Computed values

optB88-vdW//rev-vdW-DF2 run on reaction (Cp)* → cyclo[CCHCHCHCH]* + H* on Mo/N-terminated β-Mo2N(001) (remark: the same calculation in rev-vdW-DF2 missed its lab check) finished: energy barrier for the surface reaction from the adsorbed initial state = 0.63 eV
RPBE//rev-vdW-DF2 run on reaction Al(CH3)3* → Al(CH3)2* + CH3* on Ru(10-15) precovered with 2.4 Me-amd per nm², 1.69 nm² cell, Me-amd: N,N'-dimethylacetamidinate (remark: an adsorbed state may be short-lived; it may split as it lands; the barrier may be far too high, as the path may not begin at the reactant's lowest pose; the reactant is unbound in this method, so this means little) finished: energy barrier for the surface reaction from the adsorbed initial state = 1.25 eV
r2SCAN+rVV10//rev-vdW-DF2 run on reaction Ru(acac)3* → Ru(CH3C(O)CC(CH3)O)(acac)2* + H* on Al-terminated RuAl(100) precovered with 14.9 Al per nm², 1.61 nm² cell, acac: acetylacetonate (remark: the same calculation in rev-vdW-DF2 missed its lab check on clean surfaces' barriers; the barrier may be far too high, as the path may not begin at the reactant's lowest pose; the layer is metastable; the barrier may be too low, as DFT didn't follow the whole path) finished: energy barrier for the surface reaction from the adsorbed initial state = 1.60 eV, transition-state energy referenced to the vapour-phase reactant = -2.49 eV
r2SCAN+rVV10//rev-vdW-DF2 run on breakdown of WO(C2H5)F3 already adsorbed on tungsten (110) into WOF3* and C2H5* (remark: the same calculation in rev-vdW-DF2 missed its lab check) finished: energy barrier for the surface reaction from the adsorbed initial state = 0.68 eV
optB88-vdW//rev-vdW-DF2 run on reaction AlH3(N(CH3)3)* → AlH2(N(CH3)3)* + H* on Mo(110) precovered with 14.3 Al per nm², slab area 1.12 × 10⁻¹⁴ cm² per cell (remark: the same calculation in rev-vdW-DF2 missed its lab check on clean surfaces' barriers) finished: energy barrier for the surface reaction from the adsorbed initial state = 0.31 eV, transition-state energy referenced to the vapour-phase reactant = -1.33 eV, ΔΔE_TS (covered − clean, each vs. gas phase) = 2.00 eV
optB88-vdW//rev-vdW-DF2 run on H transfer to the surface, SiHOC(CH3)(CHC(CH3)(O))* → SiOC(CH3)(CHC(CH3)(O))* + H*, on Rh(100) (remark: the same calculation in rev-vdW-DF2 missed its lab check; the path may rise further; only an estimate, as no saddle converged) finished: energy barrier for the surface reaction from the adsorbed initial state = 0.58 eV
optB88-vdW//rev-vdW-DF2 run on reaction ZrCp2Cl* → ZrCp2* + Cl* on Al-terminated D023-ZrAl3(110) (remark: the same calculation in rev-vdW-DF2 missed its lab check; the barrier may be far too high, as the path may not begin at the reactant's lowest pose) finished: energy barrier for the surface reaction from the adsorbed initial state = 0.89 eV
r2SCAN+rVV10//rev-vdW-DF2 run on SiHI3(ads) → SiI3(ads) + H(ads) on hexagonal MoSi2(10-11) (Si termination) (remark: the same calculation in rev-vdW-DF2 missed its lab check; the saddle is mainly another motion than the bond's breaking; further bonds break past the saddle) finished: energy barrier for the surface reaction from the adsorbed initial state = 0.19 eV, transition-state energy referenced to the vapour-phase reactant = -0.52 eV
rev-vdW-DF2 run on reaction Al(C2H5)(dmap)* → Al(dmap)* + C2H5* on Al-terminated Ni2Al3(10-11), dmap: 1-dimethylamino-2-propoxide (remark: this method missed its lab check) finished: energy barrier for the surface reaction from the adsorbed initial state = 0.77 eV
RPBE//rev-vdW-DF2 run on reaction SiH3CH3* → CH3* + SiH3* on Si-terminated PtSi(011) (axes b < a < c) precovered with 17.7 Pt per nm², slab area 1.58 × 10⁻¹⁴ cm² per cell (remark: an adsorbed state may be short-lived; it may split as it lands; only an estimate, as no saddle converged; the reactant is unbound in this method, so this means little) finished: energy barrier for the surface reaction from the adsorbed initial state = 0.94 eV
optB88-vdW//rev-vdW-DF2 run on the reaction SiCl4* → SiCl3* + Cl* on Si-terminated NbSi2(10-12) precovered with 6.5 Br per nm², 1.53 nm² cell (remark: the same calculation in rev-vdW-DF2 missed its lab check on clean surfaces' barriers; the surface itself rearranges; the layer rearranges into a higher form than its reference, and a lower one may exist; DFT didn't follow the whole path) finished: energy barrier for the surface reaction from the adsorbed initial state = 2.71 eV, transition-state energy referenced to the vapour-phase reactant = 2.22 eV, ΔΔE_TS (covered − clean, each vs. gas phase) = 2.24 eV
r2SCAN+rVV10//rev-vdW-DF2 run on CCHC* → CHC* + C* on O-precovered Ir(211) (5.5 O/nm²), slab area 1.09 × 10⁻¹⁴ cm² per cell (remark: the same calculation in rev-vdW-DF2 missed its lab check on clean surfaces' barriers) finished: energy barrier for the surface reaction from the adsorbed initial state = 1.43 eV, reverse barrier referenced to the products adsorbed separately = 2.14 eV, ΔΔE_TS (covered − clean, each vs. gas phase) = 0.92 eV
rev-vdW-DF2 run on *Al(C2H5)3 decomposition to *Al(C2H5)2 + *C2H5 over the Al-terminated (110) facet of Al3Ta already covered by 5.7 Br adatoms per nm², slab area 1.4 × 10⁻¹⁴ cm² per cell (remark: this method missed its lab check on clean surfaces' barriers; an adsorbed state may be short-lived; the barrier may be far too high, as the path may not begin at the reactant's lowest pose; the layer rearranges into a higher form than its reference, and a lower one may exist; only an estimate, as no saddle converged) finished: energy barrier for the surface reaction from the adsorbed initial state = 0.45 eV
r2SCAN+rVV10//rev-vdW-DF2 run on breakdown of CH2C(O)CHCO already adsorbed on platinum (111) into CH2C(CH)O* and CO* (remark: the same calculation in rev-vdW-DF2 missed its lab check) finished: energy barrier for the surface reaction from the adsorbed initial state = 1.04 eV
RPBE//rev-vdW-DF2 run on reaction NiCp(NO)* → Ni(NO)* + (Cp)* on Al/Ni-terminated NiAl(110) precovered with 2.1 CH3CH(CH2)CH3 per nm², slab area 0.94 × 10⁻¹⁴ cm² per cell (remark: a lower path may have been missed; DFT didn't follow the whole path) finished: energy barrier for the surface reaction from the adsorbed initial state = 2.70 eV, transition-state energy referenced to the vapour-phase reactant = 2.44 eV
RPBE//rev-vdW-DF2 run on the reaction Al(C2H5)3I* → Al(C2H5)2I* + C2H5* on Al/Cu-terminated θ-CuAl2(101) (remark: the surface itself rearranges; the barrier may be too low, as DFT didn't follow the whole path) finished: energy barrier for the surface reaction from the adsorbed initial state = 0.58 eV
optB88-vdW//rev-vdW-DF2 run on Co(CO)3(NO)(ads) → Co(CO)3(ads) + NO(ads) on the Si-terminated (111) surface of CoSi2 at a CH3 precoverage of 5.4 nm⁻², slab area 1.12 × 10⁻¹⁴ cm² per cell (remark: the same calculation in rev-vdW-DF2 missed its lab check on clean surfaces' barriers; the surface itself rearranges) finished: energy barrier for the surface reaction from the adsorbed initial state = 0.41 eV
rev-vdW-DF2 run on transfer of one chlorine atom from RhCl2* to the surface, leaving RhCl*, on RhAl(110) (Al/Rh-terminated, 7.9 preadsorbed CH/nm²), slab area 1.01 × 10⁻¹⁴ cm² per cell (remark: this method missed its lab check on clean surfaces' barriers; the surface itself rearranges; the barrier may be too high, as the path starts above the reactants' lowest state; the saddle has no imaginary mode on a rigid slab; the layer rearranges into a higher form than its reference, and a lower one may exist; the search may have missed a lower arrangement of the layer; the barrier may be too low, as DFT didn't follow the whole path) finished: energy barrier for the surface reaction from the adsorbed initial state = 1.46 eV, reverse barrier referenced to the products adsorbed separately = 1.12 eV
rev-vdW-DF2 run on reaction SiH3Cl* → SiH3* + Cl* on Ni-terminated δ-Ni2Si(100) (axes b < a < c) precovered with 2.9 CH2CHCH2 per nm², slab area 1.05 × 10⁻¹⁴ cm² per cell (remark: this method missed its lab check on clean surfaces' barriers; the layer rearranges into a higher form than its reference, and a lower one may exist; the barrier may be too high, as the path starts above the reactants' lowest state; the barrier may be too low, as DFT didn't follow the whole path) finished: energy barrier for the surface reaction from the adsorbed initial state = 0.90 eV, reverse barrier referenced to the products adsorbed separately = 1.17 eV
r2SCAN+rVV10//rev-vdW-DF2 run on reaction HfCp2Cl2* → HfCpCl2* + (Cp)* on Si-terminated HfSi(210) (axes b < c < a) (remark: the same calculation in rev-vdW-DF2 missed its lab check; DFT didn't follow the whole path) finished: energy barrier for the surface reaction from the adsorbed initial state = 1.01 eV, transition-state energy referenced to the vapour-phase reactant = -1.08 eV
optB88-vdW//rev-vdW-DF2 run on SiH3CH3* → SiH2CH3* + H* on Co/Si-terminated CoSi(100) with 1.9 EtCp/nm² preadsorbed, slab area 1.56 × 10⁻¹⁴ cm² per cell (remark: the same calculation in rev-vdW-DF2 missed its lab check on clean surfaces' barriers; it may split as it lands) finished: energy barrier for the surface reaction from the adsorbed initial state = 0.20 eV
r2SCAN+rVV10//rev-vdW-DF2 run on bond scission in CH3C(CH3)CH3* giving CH3C(CH2)CH3* + H* on Si-terminated tetragonal WSi2(112) after adsorption of an additional 14.5 Si atoms nm⁻², slab area 1.24 × 10⁻¹⁴ cm² per cell (remark: the same calculation in rev-vdW-DF2 missed its lab check on clean surfaces' barriers; the surface itself rearranges; the layer rearranges into a lower form than its reference; an adsorbed state may be short-lived; the search may have missed a lower arrangement of the layer) finished: energy barrier for the surface reaction from the adsorbed initial state = 1.94 eV
RPBE//rev-vdW-DF2 run on reaction ScCp3* → Sc(cyclo[CCHCHCHCH])Cp2* + H* on Al/Sc-terminated Al3Sc(111) precovered with 15.3 Al per nm², slab area 2.03 × 10⁻¹⁴ cm² per cell (remark: the surface itself rearranges; the barrier may be too high, as the path starts above the reactants' lowest state; a lower path, on which other bonds change too, may exist; the barrier may be too low, as DFT didn't follow the whole path) finished: energy barrier for the surface reaction from the adsorbed initial state = 1.26 eV
r2SCAN+rVV10//rev-vdW-DF2 run on the reaction SiICH3* → SiCH3* + I* on Si-terminated Mo5Si3(110) (remark: the same calculation in rev-vdW-DF2 missed its lab check) finished: energy barrier for the surface reaction from the adsorbed initial state = 0.27 eV